Simulation summary

## Si₂CN₄ (Aea2), point defect Sb_C
r2SCAN meta-GGA results
Bader charge on Sb for defect charge state q = +1: 1.95 e
Bader charge on Sb for defect charge state q = -1: 1.44 e
Bader charge on Sb for defect charge state q = -2: 0.99 e
Bader charge on Sb for defect charge state q = -3: 1.27 e